Calculated properties

Calculations on an O atom (bonded to 3 Ga; 3.39 Å from the defect) at an O vacancy (charge 0; the missing O was bonded to 4 Ga; nearest metals Ga at 2.0 Å, Ga at 2.1 Å, Ga at 2.3 Å, Ga at 2.3 Å and Ga at 3.1 Å) in Ga$_{2}$O$_{3}$ with an amorphous structure with HSE06 on r2SCAN geometries (remark: such values missed their lab check; a learned potential made the glass) yield a ¹⁷O QCC (C_Q) of 2.95 MHz.

Calculations on a chromium atom occupying a magnesium lattice site in Mg$_{3}$CdTe$_{4}$ [P-43m, cubic] (an ordered alloy) with DD-RSH-CAM (remark: spin-orbit coupling matters here, and is left out; less sure for a partly filled d or f shell; a charge may not be stable; this method missed its lab check) yield a (+/0) CTL above the VBM of 0.11 eV and a (+/0) CTL below the CBM of 3.25 eV.

With r2SCAN + T-matrix and Boltzmann transport, we obtain for a sodium atom occupying a boron lattice site in cubic BAs [F-43m, cubic] (charge -2, Na relaxed off the site, like an interstitial beside a vacancy, no free-carrier scattering, 1e20 defects/cm³) (remark: this method missed its lab check on dopants that give free carriers) a lattice thermal conductivity reduction at 300 K of 93 % and a 1/κ$_{defective}$ − 1/κ$_{pristine}$ at 300 K of 9.7 m K/kW.

With r2SCAN-D4//ωB97X-D3(BJ), we obtain for the gas-phase ion-pair formation e⁻ + SbMe2(NEt2) → SbMe2⁻ + NEt2⁺ (rearranged) + e⁻ (remark: not checked against measurements) a 0 K thermochemical threshold energy of 6.42 eV.

Calculations on an O atom (bonded to 3 Ga; 3.78 Å from the defect) at interstitial H (charge +1; as a hydroxyl; nearest metals Ga at 2.4 Å, Ga at 2.4 Å, In at 2.8 Å, In at 2.9 Å and Ga at 3.0 Å) in amorphous indium gallium oxide with an atomic In:Ga ratio of 1:1 with LAK on r2SCAN geometries (remark: such values missed their lab check; a learned potential made the glass; includes a lasting rearrangement of the glass) yield a ¹⁷O QCC (C_Q) of 5.04 MHz.

With G0W0@ωB97X-D3(BJ)//ωB97X-D3(BJ), we obtain for gaseous TiF2(OH)2 (name: difluorodihydroxotitanium) (remark: not checked against measurements) an ionisation energy of occupied level 7, counted from the highest, degenerate levels grouped of 17.7 eV, an ionisation energy of occupied level 8, counted from the highest, degenerate levels grouped of 31.2 eV and an ionisation energy of occupied level 9, counted from the highest, degenerate levels grouped of 35.7 eV.

Calculations on zinc blende AlN co-doped with 4.17% Ca and 4.17% Sn on the cation sites (stress-free, one quasi-random Al44Ca2Sn2N48 cell) with PBEsol (remark: not checked against measurements) yield a total energy relative to the wurtzite structure of 56.3 meV per formula unit.

Calculations on Hf(NMe2)4 adsorbed on Pt(111), with a quarter layer of O in fcc hollows (2×2) (coverage 0.94 per nm², intact) with vdW-DF2 (remark: partly dissociated, with a bond stretched by over 18%; at best metastable, as a reacted form is lower in r2SCAN+rVV10; a bond of the surface opens) yield a shortest bond from adsorbate Hf to surface O of 1.93 Å.

With r2SCAN, we obtain for a complex of an oxygen atom occupying a phosphorus lattice site and a silicon atom occupying an indium lattice site in InP (charge 0, Cs symmetry, local vibrational mode: the 7th highest of 8, in a phonon gap) a fraction of the mode's kinetic energy localized on the defect's O atom of 0.26, a fraction of the mode's kinetic energy on a P atom 2.30 Å from the defect's Si atom (larger fraction of 2 such atoms) of 0.22, a kinetic energy fraction of the mode localized on the smaller contributor of the 2 P neighbors at 2.30 Å from the defect Si of 0.20, a fraction of the mode's kinetic energy localized on the defect's Si atom of 0.11, a fraction of the mode's kinetic energy on a P atom 2.40 Å from the defect's Si atom of 0.08 and a displacement angle θ relative to ⟨110⟩ (defect O) of 2 °.

With r2SCAN+rVV10, we obtain for a free-standing 6-cation-layer film of hexagonal P-3m1 La$_{2}$O$_{3}$ with (01-11) faces (indexed on a 3.9 × 3.9 × 6.1 Å cell, 2×1 cell, with 1 × (3 O replaced by 2 N) on each face per 55 Å² cell) (remark: not checked against measurements; the k-mesh can miss a band edge) an ionization energy averaged over both surfaces of 3.47 eV, an electron affinity χ (two-surface average) of 1.47 eV and a calculated energy band gap (counting any surface states) of 2.00 eV.

With HSE06 (relaxed in HSE06), we obtain for H interstitial in amorphous In-W-Zn-O (In:W:Zn = 3:1:2) (remark: a learned potential made the glass; not checked against measurements; leaves out levels buried in the valence band) a site standard deviation of the occupied KS defect level for hydroxyl plus two trapped electrons at charge -1 of 0.32 eV.

Calculations on a substitutional manganese dopant in diamond (C) (net spin 1 μB at charge 0 and 0 μB at charge -1) with HSE06 (remark: such energies were too low in their lab check) yield a vertical transition energy for radiative electron capture, initial charge state 0 of 2.18 eV, a vertical photoionisation energy for electron release from charge state -1 of 2.25 eV, a photon energy of vertical emission on hole capture at charge -1, if radiative of 3.05 eV and a vertical hole photoionization energy of the defect in charge state 0 of 3.11 eV.

Calculations on a complex of a magnesium atom occupying an aluminum lattice site and a zinc atom occupying an aluminum lattice site in sapphire (Al$_{2}$O$_{3}$) (charge 0, spin 1, about C1 symmetry, nucleus: O with 3 Al at 1.86 to 1.95 Å and 1 Zn at 2.07 Å, 2.55 Å from the atom with the most spin) with PBEsol on HSE06 geometries (remark: the sign means little, as η is near 1) yield a nuclear quadrupole coupling constant of ¹⁷O of -2.55 MHz.

Calculations on the aqueous cleavage of the Hf-N bond of Hf(NH2)3-NHHf(NH2)3 (a cluster model of a nitrogen-rich nitride of Hf) by F⁻ (3 further explicit waters, etchant at 1 mol/L, an alternative to the lowest path found, a path on which the metal first binds the new group) with ωB97M-V/SMD//B3LYP-D4 (remark: this method missed its lab check; rough, as a constrained structure stands in for a saddle; the metal has fewer neighbors than in many solids, so may react far more easily than its film; the metal may hold too few waters; ωB97M-V's barriers on metals are below measured ones; forms with a further bridge, which can be much lower, were left out) yield an effective activation Gibbs energy at 25 °C (maximum rise above the lowest preceding minimum, reactants included) of 68.9 kJ/mol.

With optB88-vdW//rev-vdW-DF2, we obtain for the reaction Ru(CH2CHCH2)2(cod)* → Ru(cyclo[CCH2CH2CHCHCH2CH2CH])(CH2CHCH2)2* + H* on Ru(0001) precovered with 7.5 O per nm² (1.59 nm² cell, cod: 1,5-cyclooctadiene) (remark: the same calculation in rev-vdW-DF2 missed its lab check on clean surfaces' barriers; the barrier may be too high, as the path starts above the reactants' lowest state; any barrier to entering the layer is left out) an apparent activation barrier, referenced to the gas-phase reactant of -0.19 eV.

With LDA, we obtain for polar orthorhombic (Pca21) ZrO2 with Ge on 6.25% of the cation sites and Ce on 6.25% of the cation sites (stress-free, one quasi-random Zr28Ge2Ce2O64 cell) (remark: not checked against measurements) a calculated energy band gap (counting any defect levels) of 2.15 eV.

Calculations on the ligand transfer F* + AlCl(CH3)2 → Cl* + AlF(CH3)2, which hands Cl to the added Al atom (originally bonded to 5 F; already with 1 Cl in place of as many F) on α-AlF$_{3}$(01-12) with one extra AlF$_{3}$ formula unit (1.92 nm² cell) with RPBE//r2SCAN+rVV10 (remark: r2SCAN+rVV10 missed its lab check on barriers; a higher saddle may lie on the way; a lower path may exist; the saddle covers only part of the step) yield an E$_{a}$ from the adsorbed state of 2.30 eV, a ΔE$_{TS}$ (relative to the separated reactants) of 1.33 eV, a reverse reaction barrier with the products still adsorbed of 2.45 eV and an effective barrier including desorption, defined as the largest rise from any state to a later state of 2.30 eV.

With r2SCAN with semicore states, we obtain for an O atom (bonded to 1 In and 3 Zn at 1.90 to 2.38 Å) in amorphous In-Ga-Zn oxide (In:Ga:Zn = 5:1:6) (defect-free, quenched sample 7) (remark: such values missed their lab check; a learned potential made the glass) a ¹⁷O QCC (C_Q) of -2.65 MHz.

Calculations on the band of the antisymmetric deformation of CH3 bonded to Ga (2 modes per cell) at the reacting site after the step GaMe3 → GaMe2* + Me* on Mo(110) (clean) (1.1 nm² cell) with PBEsol (remark: such values missed their lab check in r2SCAN+rVV10; the product may have lower forms) yield an intensity-weighted average harmonic wavenumber of 1371 cm^-1.

With HSE06-D3(BJ)//r2SCAN+rVV10, we obtain for the etch step (*C)3Si• + FNO(g) → (*C)3SiF + NO(g) (the dangling bond taking F from FNO) on (0001) face of 4H-SiC with one hydrogen atom bonded to every surface silicon atom (0.98 nm² cell) (remark: on the hexagonally stacked one of this polytype's two terraces) a calculated thin-slab bandgap (before the etch step, surface states included) of 2.22 eV, a slab HOMO energy vs. vacuum before the reaction step of -5.64 eV, an energy of the lowest unoccupied state of the initial slab, referenced to vacuum of -3.42 eV, a calculated E$_{g}$ (thin slab with surface states, after the step, any gaseous product desorbed) of 3.43 eV, a top of the slab's occupied states relative to vacuum at the end of the step, with any evolved gas removed of -6.72 eV and a lowest unoccupied energy level of the slab relative to vacuum after the reaction step and removal of any gaseous product of -3.29 eV.

Calculations on the reaction Na-O + NH3 → Na-NH2 + H-O of one molecule with one Na-O bond in amorphous-phase Na$_{2}$Si$_{2}$O$_{5}$ (at one 2.28 Å bond picked as typical, with the attacked Na bonded to 5 O, and the leaving O to 1 Si and 3 Na at angles of 86°, 99° and 134° to the bond, with the molecule beside it, before it reacts) with r2SCAN+rVV10 (remark: a learned potential made the glass; other bonds change too) yield a QTAIM charge of the attacked Na center of 0.89 e, a partial charge (Bader) on the leaving O of -1.60 e, a Bader charge of the molecule-derived N of -1.35 e and a Bader effective charge of the H atom that undergoes transfer of 0.44 e.

Calculations on the reaction Zr-O + H2S → Zr-SH + H-O of one molecule with one Zr-O bond in amorphous-phase ZrO$_{2}$ (at one 1.96 Å bond picked for a low product, with the attacked Zr bonded to 6 O, and the leaving O to 2 Zr at an angle of 146° to the bond) with r2SCAN on r2SCAN+rVV10 geometries (remark: the same calculation in r2SCAN+rVV10 missed its lab check on reaction energies; a learned potential made the glass; other bonds change too; the search is unsure in glasses with a metal) yield a net reaction energy E$_{rxn}$ (reference: molecule in vacuum and empty glass matrix, negative values favorable) of 0.73 eV.

With CCSD(T)//ωB97X-D3(BJ), we obtain for the gas-phase conversion of MoCl$_{2}$I$_{2}$ to MoClI$_{3}$ via protonolysis by HI with release of HCl (remark: the same calculation in ωB97M-V missed its lab check on activation energies; part of the path wasn't followed, so the barrier may be higher; its basis overbinds saddles with such heavy atoms, so the barrier is probably too low) an activation enthalpy ΔH‡ at 298 K for the triplet pathway from isolated reactants of 32.2 kJ/mol.

With r2SCAN+rVV10 with HSE06 band edges, we obtain for a vanadium atom occupying an aluminum lattice site in Al$_{4}$Sb$_{3}$As [P-43m, cubic] (an ordered alloy, in the growth that favours it most, with chemical potentials relative to the elements of -0.44 eV for V and -0.3 eV for Al) (remark: not checked against measurements) a defect formation energy of the +2 charge state for E$_{F}$ at the valence band edge of 2.08 eV, a defect formation energy of the 0 charge state for E$_{F}$ at the valence band edge of 1.34 eV, a defect formation energy of the -1 charge state for E$_{F}$ at the valence band edge of 2.45 eV, a defect formation energy of the -2 charge state for E$_{F}$ at the valence band edge of 4.56 eV and a midgap formation energy of 1.34 eV.

Calculations on a free-standing (101) slab, 1.12 nm thick, of CuAl$_{2}$ [I4/mcm, tetragonal] (18 atomic layers, both faces Al-terminated and cut 0.34 Å above the next Cu layer, with 4.3 F atoms/nm² adsorbed in an ordered layer on the top face) with r2SCAN (remark: not checked against measurements; for the clean film: partly reconstructed from the ideal cut) yield a fluorine adsorption energy ΔE$_{ads}$ per adatom (referenced to ½ F$_{2}$, negative if favorable, without zero-point correction) of -4.46 eV.

With PBEsol on r2SCAN geometries, we obtain for diffusion of interstitial gold in ZrSi$_{2}$ [Cmcm, orthorhombic] (axes c < a < b) (remark: not checked against measurements) a migration energy along [100] of 1.54 eV, an activation energy for migration within the (010) plane of 1.72 eV, an upper limit on the migration energy for diffusion in all three dimensions of 3.87 eV and a formation energy of the highest transition state for Au migration, referenced to bulk Au of 3.46 eV.

Calculations on an N atom (in NH2; bonded to 2 H, and to 2 Cu of the surface; one of 2 alike) of the adsorbed product of the step N2H4 → NH2* + NH2* (N2H4 dissociates at its N-N bond) on Cu(111) (clean surface) (coverage 1.14 per nm²) with r2SCAN ΔSCF on r2SCAN+rVV10 geometries (remark: not checked against measurements; the product may have lower forms) yield a vacuum-referenced N 1s binding-energy shift (work function of the adsorbate-free surface added) vs. gas-phase N$_{2}$H$_{4}$ (N bonded to 2 H and N) of -3.55 eV, a N 1s core-level shift in the initial-state approximation (referenced to N bonded to 2 H and N in gas-phase N$_{2}$H$_{4}$, with the pre-adsorption work function added) of 0.62 eV and a final-state part of ΔBE(N 1s) vs. N bonded to 2 H and N in N$_{2}$H$_{4}$(g) (work function Φ of the adsorbate-free surface added) of -4.17 eV.

Calculations on a carbon atom occupying an oxygen lattice site in ferroelectric orthorhombic HfO$_{2}$ (on the O site with 4 Hf neighbours at a mean 2.18 Å, net spin 0 μB at charge +2 and 1 μB at charge +1, in a metastable form at charge +1) with HISS (remark: it has rearranged away from the named sites) yield a mass-weighted displacement ΔQ between charge states +2 and +1 of 3.57 amu^½ Å and a peak atomic displacement for the +2/+1 charge-state pair of 0.17 Å.

Calculations on the reaction Al(CH3CH(CH2)CH3)(Me-amd)* → Al(Me-amd)* + CH3CH(CH2)CH3* on Al-terminated NiAl(100) (Me-amd: N,N'-dimethylacetamidinate) with rev-vdW-DF2 (remark: this method missed its lab check) yield an E$_{TS}$ − E$_{IS}$, with the adsorbed reactant as initial state of 1.62 eV.

Calculations on layered hexagonal GaN co-doped with 16.7 cat% Zn and 16.7 cat% Ti, held flat (clamped to the wurtzite phase's (0001) plane at -2% biaxial strain, one quasi-random Ga32Zn8Ti8N48 cell) with HSE06 on r2SCAN+rVV10 geometries (remark: not checked against measurements) yield a film energy relative to the wurtzite-type film of 519.8 meV per formula unit.

With RPBE//rev-vdW-DF2, we obtain for Co(iPr-amd)2 adsorbed on Co/Si-terminated CoSi(100) precovered with 5.1 Cl per nm² (1.56 nm² cell, iPr-amd: N,N'-diisopropylacetamidinate) (remark: the same calculation in rev-vdW-DF2 missed its lab check on clean surfaces; includes a transfer of charge that depends on the cell, and is probably overstated; close to its periodic image, so may depend on the cell's size; may be bound too weakly, as this method favours another spin; it binds differently on the clean surface) an adsorption energy difference from the bare surface (positive if weaker) of 0.32 eV.

With r2SCAN, we obtain for C11b MoSi$_{2}$ (114)[1-10] symmetric tilt grain boundary containing interstitial O (one solute atom per 0.81 nm²) (remark: not checked against measurements; the host has moments that may be an artifact; the fracture surfaces are metastable) a change in ideal work of separation per segregant atom, Rice-Wang thermodynamic model, segregant at its most favourable site on either fracture surface (negative if embrittling) of -2.24 eV and an areal change in separation energy caused by the solute, for the most favorable site on either fracture surface of -0.44 J/m².